Computed values

TiAs2 (Pnnm) by r2SCAN with the coupling to phonons -> electronic heat capacity coefficient γel (r2SCAN functional) 1.27 mJ/(mol K²)
CuNi2O4 (Fd-3m), double counting: fixed, bands: r2scan, kelvin: 600 by r2SCAN+DMFT at 600 K with a fixed double counting -> relative change in ρ at one-tenth of the assumed scattering rate 42 %, electronic thermal conductivity κe in the paramagnetic state at 600 K from DMFT 6.4 W m-1 K-1
NaInSi2O6 (C2/c), (22-1) surface by r²SCAN -> surface energy per unit area 1.14 J/m^2
lithium niobate-type MgTiO3 by HSE06 -> calculated minimum direct energy gap 5.32 eV; vs lab value: MgTiO3 (geikielite, R-3): band gap 3.7 eV
Nb3W2Mo4 (P-3m1) by vdW-DF3-opt2 -> E_form -0.10 eV/atom
Ti3O3N2 (Cmcm) by r²SCAN -> ε∞ 7.72, min ω_opt(Γ) 128 cm^-1, highest Γ-point phonon frequency including LO–TO splitting 839 cm^-1, mean infrared-active phonon frequency 255 cm^-1
CdZnS2 (Pmn2_1) by HSE06 -> calculated bandgap energy 2.57 eV
CdBeSe2 (I-42d), temperature: 300 by Boltzmann equation in r2SCAN+rVV10 -> average lattice thermal conductivity at 300 K from the Boltzmann transport equation with r2SCAN 7.35 W m-1 K-1, smallest principal value of the lattice thermal conductivity tensor at 300 K from the Boltzmann transport equation with r²SCAN 6.35 W m-1 K-1, ratio of κL in the most conductive direction to that in the least conductive at 300 K (Boltzmann transport, r²SCAN) 1.24, average frequency-normalised phonon broadening at 300 K from r2SCAN including dispersion interactions 0.9 %
Mg3Os2P2 (Cmcm) by r²SCAN -> ρ 7.57 g/cm³, E_coh 4.34 eV/atom, N(EF) 0.304 per eV per atom
La2ZnO4 (131) surface (Cmce) by r²SCAN -> surface energy per unit area 0.97 J/m^2
Tm5S7 (C2/m) by r2SCAN+rVV10 -> shear modulus 47 GPa, Young's modulus 120 GPa
InSb2Te (P-3m1) by r2SCAN+rVV10 -> E_form -0.19 eV/atom